1. rhombohedral CaSnF6(01-12)/monoclinic As2Te3(100) junction: r²SCAN+rVV10 separation work 0.20 J/m2, closest atomic contact across the interface 2.94 Å, interface dipole 0.04 eV
2. hexagonal Ti2InN(10-11)/orthorhombic AuSn4(010) junction: r²SCAN+rVV10 separation work 1.60 J/m2, closest atomic contact across the interface 2.69 Å, Φ(Ti2InN) − Φ(AuSn4) -0.47 eV
3. tetragonal SrNb4O6(001)/rhombohedral InSe(0001) junction: r²SCAN+rVV10 (remark: this method failed a lab check: work of separation) separation work 0.86 J/m2
4. monoclinic Al2Ge2O7(100)/triclinic In4Sn3O12(001) junction: r²SCAN+rVV10 separation work 1.45 J/m2, closest atomic contact across the interface 1.75 Å, interface dipole 2.20 eV
5. orthorhombic MoP2(010)/orthorhombic NiSi(011) junction: r²SCAN+rVV10 separation work 2.75 J/m2, closest atomic contact across the interface 2.20 Å, Φ(MoP2) − Φ(NiSi) 0.12 eV
6. hexagonal K3Sb(10-10)/cubic GaSb(110) junction: r²SCAN+rVV10 separation work 0.52 J/m2, closest atomic contact across the interface 2.72 Å, interface dipole -1.92 eV
7. cubic ZrN(100)/monoclinic Pd7Se2(10-1) junction: r²SCAN+rVV10 separation work 2.50 J/m2, closest atomic contact across the interface 2.01 Å, Φ(ZrN) − Φ(Pd7Se2) -2.72 eV
8. Pna21 ZnGeN2(010) on Pnma GeSe(001): r²SCAN+rVV10 separation work 0.75 J/m2, closest atomic contact across the interface 1.88 Å, interface dipole 0.48 eV
9. Td-TaIrTe4(001)/cubic LuMg(100) junction: r²SCAN+rVV10 separation work 1.96 J/m2, closest atomic contact across the interface 2.73 Å, Φ(TaIrTe4) − Φ(LuMg) 1.40 eV
10. tetragonal HfH2(101)/H-phase Ti2AlN(0001) junction: r²SCAN+rVV10 separation work 3.59 J/m2, closest atomic contact across the interface 1.95 Å, Φ(HfH2) − Φ(Ti2AlN) -1.11 eV
11. rhombohedral BiI3(0001)/scheelite-type CaWO4(112) junction: r²SCAN+rVV10 separation work 0.24 J/m2, closest atomic contact across the interface 3.08 Å, interface dipole -0.38 eV
12. rhombohedral GeSb2Te4(0001)/trigonal HfS2(0001) junction: r²SCAN+rVV10 separation work 0.26 J/m2, closest atomic contact across the interface 3.55 Å, interface dipole -0.63 eV
13. Al-terminated Nb2AlC(0001) covered by Cd(0001): r²SCAN+rVV10 ideal work of separation (W_sep) 1.82 J/m2, θc 0 °, interlayer distance at the interface 2.47 Å
14. orthorhombic As2O5(101)/α-GaF3(0001) junction: r²SCAN+rVV10 separation work 0.37 J/m2, closest atomic contact across the interface 1.46 Å, interface dipole -1.86 eV
15. Ni2Si(210) covered by Cu(001): r²SCAN+rVV10 ideal work of separation (W_sep) 3.38 J/m2, adhesion work (no more than twice the surface energy of the metal) 3.38 J/m2, θc 48 °, interlayer distance at the interface 1.60 Å
16. Fm-3m InTe(111) on P63/m Sr3GaN3(0001): r²SCAN+rVV10 (remark: this method failed a lab check: work of separation) separation work 0.64 J/m2